DFT results

C (Fd-3m), interstitial K by r2SCAN with HSE06 band edges (remark: the carriers may be the host's own; a lower state may be missing; a further charge may be stable) => most positive stable charge 1 e, lowest stable defect charge state 0.00 e
reaction MoH2Cp2* → MoHCp2* + H* on Mo(110) precovered with 4.6 NH per nm², slab area 1.75 × 10⁻¹⁴ cm² per cell by harmonic transition-state theory on RPBE//rev-vdW-DF2 (remark: may be too fast, as any rise to the separated fragments isn't counted) => log₁₀ of the forward rate constant kf (s⁻¹) at 200 °C 10.4, log₁₀ of the forward rate constant kf (s⁻¹) at 300 °C 10.9, log₁₀ of the forward rate constant kf (s⁻¹) at 400 °C 11.3, log10(reaction probability per collision from the gas) at 300 °C, site blocking by the layer ignored 0.0
VSi2 (P6222), Cl on Si's site by r2SCAN meta-GGA (remark: not checked against measurements) => ΔEf relative to the most stable Cl site (V-rich limit set by E_f = 0 for a native defect) 0.00 eV, ΔEf relative to the most stable Cl site (Si-rich limit set by E_f = 0 for a native defect) 0.92 eV, formation energy above that of the most favorable Cl site, for chemical potentials at the middle of their allowed range 0.00 eV
gaseous TaCl3(NEtMe), name: trichloro(ethylmethylamido)tantalum by B2GP-PLYP-D3(BJ)//ωB97X-D3(BJ) (remark: not checked against measurements) => IE_v 6.69 eV, IP_ad 6.21 eV, EA_vert 0.46 eV
polar o-HfO2 with 6.25% of the cations replaced by Y and 1.56% of the O sites left vacant as compensation, Hf30Y2O63 SQS (one configuration), (001) film, in-plane strain -2% biaxial, single domain, long axis labelled 1, polarization axis labelled 3 with its sense taken from the fluorite parent by r2SCAN+rVV10 => clamped-ion piezoelectric stress constant e33 0.62 C/m2, e33 (internal-strain contribution) -1.46 C/m2, clamped-ion elastic constant C33 464 GPa
Σ3 (111)[1-10] symmetric tilt grain boundary in rock-salt HfN by r2SCAN meta-GGA (remark: not checked against measurements) => Griffith work of fracture to the crystal's plain, relaxed surfaces 5.23 J/m^2, energy per unit area to cleave the defect-free crystal along the boundary planes 5.11 J/m^2
Zr-doped rutile TiO2 (1 Zr replacing Ti in 8 formula units), (001) film, +2% epitaxial strain, C2 phase, parent rutile axes a ≤ b by PBEsol on r2SCAN+rVV10 geometries (remark: not checked against measurements) => site-averaged aa component of the Ti Born effective charge tensor 5.62 e, mean titanium dynamical effective charge along the b axis 5.62 e, mean cc component of the Born effective charge tensor of Ti 7.33 e, site-averaged aa component of the Zr Born effective charge tensor 5.80 e, mean zirconium dynamical effective charge along the b axis 5.80 e, mean cc component of the Born effective charge tensor of Zr 7.23 e
Ni(CH2CHCH2) adsorbed on Al/Ni-terminated NiAl(110) by rev-vdW-DF2 (remark: this method missed its lab check) => ΔEf (vs. Ni(s), CH4(g), H2(g)) 3.00 eV
NH2/NH-terminated β-Si3N4(0001) (6.0 NH2 nm⁻², 6.0 NH nm⁻²), band of the symmetric N-H stretch of weakly hydrogen-bonded NH2 bonded to Si (2 modes per cell) at the reacting site before the step N-H* + SiMe3Cl → N-SiMe2Cl* + CH4, computational cell 1.5 nm² in area by r2SCAN+rVV10 => mean length of the bonds involved in the stretch 1.011 Å, Cartesian IFC between the bonded atoms in the bond direction 41.9 eV/Å², H···N hydrogen-bond length 2.24 Å
CH4 adsorbed on the hydroxylated monoclinic HfO2 (001) surface (7.6 bridging OH/nm²), coverage 0.95 × 10¹⁴ cm⁻², molecular state by rev-vdW-DF2//r2SCAN+rVV10 (remark: not checked against measurements) => binding energy to the surface (negative if bound) -0.18 eV
extra Co atom in porous organosilicate glass (SiCOH) with two methyl groups to three Si, q = -1, midgap Fermi level, mean over the most stable site in each supercell by r2SCAN meta-GGA (remark: not checked against measurements; the glass is a bond-switching model) => E_sol (ref. bulk Co) 5.13 eV, dissolution energy with respect to a free Co atom 0.51 eV
S substituting for Al at the Σ5 (310)[001] symmetric tilt grain boundary in CsCl-type RuAl, substituting for Al 2.0 Å from the boundary plane, one solute atom per 0.84 nm² by r2SCAN meta-GGA (remark: not checked against measurements) => energy of the segregated solute minus that of the solute on a substitutional site in bulk RuAl -0.50 eV
CH3CHO adsorbate on Ru(0001) by rev-vdW-DF2 (remark: this method missed its lab check) => ΔE_ads (negative for stable adsorption) -1.22 eV, reaction energy to form it from the gases CH4, H2O and H2 1.33 eV
gas-phase reaction AsH2(NCO) → AsH + HNCO by CCSD(T)//PBE0-D3(BJ) (remark: not checked against measurements) => reaction enthalpy at 298 K 131.3 kJ mol⁻¹
tetragonal (P42/nmc) ZrO2 with La on 6.25% of the cation sites and compensating vacancies on 1.56% of the O sites, clamped to the polar phase's (111) plane at 0% biaxial strain, in its own lowest orientation, one quasi-random Zr30La2O63 cell by r2SCAN+rVV10 => density (ρ) 6.063 g/cc, effective polar vibrational mode frequency 204 cm^-1
gaseous SiCpF3, name: (cyclopentadienyl)trifluorosilane by B2GP-PLYP-D3(BJ)//ωB97X-D3(BJ) (remark: not checked against measurements; the ion is at best metastable) => adiabatic electron affinity (EA_a) -0.32 eV, E(neutral) − E(anion) at the anion's equilibrium geometry 2.08 eV
a free-standing (100) film of 6 cation layers cut from body-centred tetragonal (P42/mnm) GaN, indexed on a 5.5 × 5.5 × 3.2 Å cell, 2×1 cell, with 2 H2O taken up on each face per 35 Å² cell by one-shot HSE06 on r2SCAN+rVV10 orbitals and geometries (remark: this method missed its lab check; sensitive to the arrangement of H; the k-mesh can miss a band edge) => ionization energy from the bulk VBM averaged over both surfaces 5.17 eV
low-density non-crystalline InGaZnO4 (mass density 5.24 g/cm³), In atom (bonded to 5 O; 3.41 Å from the defect) at interstitial H (charge -1; as H on metal; nearest metals Ga at 1.6 Å, In at 2.7 Å, Ga at 2.7 Å, Ga at 2.9 Å and Zn at 2.9 Å) by r2SCAN meta-GGA (remark: such values missed their lab check, which had only other elements; a learned potential made the glass; usually not the lowest form at this charge) => quadrupole coupling constant C_Q of ¹¹⁵In 243 MHz, asymmetry ηQ of the quadrupole coupling tensor 0.80
gas-phase reaction GaBr3(NH3) → GaBr3 + NH3 by a collision-limit estimate on CCSD(T)//PBE0-D3(BJ) (remark: not checked against measurements) => upper limit of log10 k∞ (k∞ in s⁻¹) at 200 °C 3.8, upper limit of log10 k∞ (k∞ in s⁻¹) at 300 °C 6.1, upper limit of log10 k∞ (k∞ in s⁻¹) at 400 °C 7.7
orthorhombic NaAuSn (#62), r2SCAN-relaxed structure, b < a < c by HSE06 hybrid DFT => product of bulk resistivity and electron mean free path for current along a, with constant mean free path 38.5 ×10⁻¹⁶ Ω m², product of bulk resistivity and electron mean free path for current along b, with constant mean free path 20.1 ×10⁻¹⁶ Ω m², c-axis ρ₀λ figure of merit in the constant-mean-free-path approximation 23.2 ×10⁻¹⁶ Ω m², resistivity scaling figure of merit ρλ (constant-λ approximation, from orientation-averaged σ) 25.2 ×10⁻¹⁶ Ω m²
CH2CHCHCH2 adsorbed on Rh(211) by r2SCAN+rVV10//rev-vdW-DF2 (remark: the same calculation in rev-vdW-DF2 missed its lab check on binding energies; the slab's lower magnetic state isn't used) => harmonic-oscillator adsorption free energy at 10 Pa, 200 °C -1.98 eV, harmonic-oscillator adsorption free energy at 10 Pa, 300 °C -1.71 eV, harmonic-oscillator adsorption free energy at 10 Pa, 400 °C -1.44 eV
atomic O adsorbed on Si-terminated CoSi2(111) by optB88-vdW//rev-vdW-DF2 (remark: the same calculation in rev-vdW-DF2 missed its lab check) => formation energy relative to H2O(g) and H2(g) -0.24 eV
gaseous SiEtCl3, name: trichloro(ethyl)silane by ωB97M-V//ωB97X-D3(BJ) => adiabatic electron affinity (EA_a) 0.24 eV
the aqueous reaction HF + Si(SiH3)(OSiH3)3 → SiF(OSiH3)3 + SiH4, undissociated molecules at 1 mol/L in pure water, no explicit solvent by ωB97M-V/SMD//B3LYP-D4 (remark: checked against only a few measurements; the continuum hydrates HF too weakly) => Gibbs free energy change for the reaction at 25 °C -157.4 kJ mol⁻¹, ΔE_rxn (electronic) -151.4 kJ mol⁻¹
a-TiO2 with an OH site density of 4.1 sites/nm², reaction O-H* + Mo(NMe2)4 → O-Mo(NMe2)3* + HNMe2 (Mo(NMe2)4 = tetrakis(dimethylamido)molybdenum), 1.46 nm² of surface per supercell by rev-vdW-DF2//r2SCAN+rVV10 (remark: r2SCAN+rVV10 missed its lab check on barriers; a lower path may exist; one patch of a glass that a learned potential made) => ΔE‡ relative to the separated reactants -1.54 eV
TiN(111), with a full layer of O in the places of the next N, and H on one O in three, bis(cyclopentadienyl)cobalt adsorbed, 0.93 nm² cell by r2SCAN+rVV10 => minimum interatomic distance between Co of the adsorbed molecule and H of the substrate surface 2.75 Å, adsorbate net charge from Bader analysis 0.21 e
electron-induced dipolar dissociation of gaseous IrOBr into O⁻ and IrBr⁺ by CCSD(T)//ωB97X-D3(BJ) (remark: not checked against measurements; some of this molecule's thresholds have a large triples correction; spin-contaminated) => thermochemical threshold at 0 K 12.76 eV
wurtzite ZnO (11-20) slab model (space group P63mc, 10 cation layers, no substrate), adsorbate density 3 HF/29 Å² on each face by r2SCAN+rVV10 (remark: not checked against measurements) => surface formation energy (mean of both faces, relative to the crystal and free HF at 0 K) -1.22 J/m^2, total energy minus the energies of bulk wurtzite (B4, P63mc) and isolated HF at 0 K -221.5 meV per cation, adsorption energy per HF relative to the bare film (negative if favorable) -1.555 eV
O vacancy with added NH near the a-Al2O3/a-InGaZnO4 interface, 5.1 Å into the a-Al2O3 from interface 1 by TASK (remark: one site in one model; one charge is only metastable; the glass itself may hold the carrier; the same calculation in HSE06 missed its lab check) => (+2/0) charge transition level above the VBM of amorphous InGaZnO4 -0.07 eV
3-layer stack of H-MoTe2 in AbA BcB CaC stacking, stacking listed bottom to top, anions in uppercase by rev-vdW-DF2 (remark: not checked against measurements) => change in average atomic-site electrostatic potential from layer 1 to layer 2 (numbered from the bottom up) -47.8 mV, change in average atomic-site electrostatic potential from layer 2 to layer 3 (numbered from the bottom up) -65.9 mV
H-terminated Si(001)-(2×1) under −1.5% in-plane strain, reaction Si3H8(g) + H* → SiH3* + Si2H6(g) (exchange with a surface group; the molecule's Si atom gives one of its own H atoms to the leaving group, and takes the surface's) at a surface Si atom, slab model with a 2.29 nm² lateral cell by r2SCAN+rVV10 => TS distance between the two Si atoms that become bonded 3.50 Å, TS bond distance Si-H, shorter of the two bonds formed in the reaction 1.60 Å, TS bond distance Si-H, longer of the two bonds formed in the reaction 2.08 Å, TS bond length of the Si–Si bond that is cleaved 2.87 Å, transition-state interatomic distance of the Si–H bond broken in the reaction, smaller of two values 1.52 Å, transition-state interatomic distance of the Si–H bond broken in the reaction, larger of two values 1.71 Å
F at O's lattice site in an m-HfO2(010) stack between TiN(001) electrodes, 2.1 angstrom from the electrode's outer atomic plane at interface no. 1, bonding partners 3 Hf and 1 Ti, 9.4×10¹³ per square centimetre by HSE06 hybrid DFT (remark: one site in one model; includes another atom's leaving its site; includes a wider rearrangement of the stack; only its sign was checked against measurements) => shift in electron barrier height (positive if the EWF increases) -0.23 eV